[PET-OMat-S (machine-learned potential)] Co3NiFe8 [Pm-3m], substitutional Ge on the Fe site, 1 in 16: substitution energy E_sub = -1.35 eV
[DFT (LDA)] Al2Cu [P-3m1], Ag substituting for Cu, 1 in 9 (remark: doubtful: it includes the strain energy of another functional's geometry): substitution energy E_sub = 0.23 eV
[DFT (PBEsol)] LaCuSi [P6_3/mmc], substitutional As on the Si site, 1 in 8: substitution energy E_sub = -1.17 eV
[DFT (r2SCAN)] LiGaS2 [I-42d], substitutional Br on the S site, 1 in 16 (remark: doubtful: it includes the strain energy of another functional's geometry): substitution energy E_sub = 1.79 eV
[vdW-DF-C09] AlB2-type NbB2, substitutional Ti on the Nb site, 1 in 8 (remark: doubtful: it includes the strain energy of another functional's geometry): substitution energy E_sub = -1.11 eV
[AM05] ordered Hf1.5Ti0.5CN [P4mm], substitutional F on the N site (next to 2 Hf and 4 Ti), 1 in 8 (remark: doubtful: it includes the strain energy of another functional's geometry): substitution energy E_sub = -0.56 eV
[PET-OMAD-S (machine-learned potential)] In3Ga2AlAs6 [P3m1], substitutional Te on the As site (site 6 of 6), 1 in 18: substitution energy E_sub = 0.14 eV
[DFT (PBEsol)] ZnS [Cm], substitutional Cu on the Zn site (site 5 of 5), 1 in 15: substitution energy E_sub = 1.66 eV
[r2SCAN+D3(BJ)-ATM] PdAs2 [C2/c], substitutional Pt on the Pd site, 1 in 18 (remark: doubtful: it includes the strain energy of another functional's geometry): substitution energy E_sub = -0.30 eV
[rSCAN] TaWN2 [Pmm2], substitutional C on the N site (next to 4 Ta and 2 W), 1 in 16 (remark: doubtful: it includes the strain energy of another functional's geometry): substitution energy E_sub = 0.14 eV
[DFT (LDA)] Hf2ZrS2Se4 [P3m1], Sb substituting for Se (site 3 of 4), 1 in 16 (remark: doubtful: it includes the strain energy of another functional's geometry): substitution energy E_sub = 2.28 eV
[DFT (PBEsol)] Fe3Sn [P63/mmc], Al substituting for Sn, 1 in 6: substitution energy E_sub = -0.66 eV
[DFT (PBE)] In3As2Sb [P3m1], substitutional Ge on the Sb site, 1 in 4 (remark: doubtful: it includes the strain energy of another functional's geometry): substitution energy E_sub = 0.59 eV
[PET-OMat-S (machine-learned potential)] YAlO3 [Imma], substitutional Sr on the Y site, 1 in 8: substitution energy E_sub = 2.81 eV
[PBE+D3(BJ)] SnSiS4 [P-4m2], As substituting for S (next to 2 Si), 1 in 16 (remark: doubtful): substitution energy E_sub = 1.70 eV
[PET-OMat-S (machine-learned potential)] In6N5P [P3m1], substitutional Sn on the In site (site 2 of 6), 1 in 24: substitution energy E_sub = 0.27 eV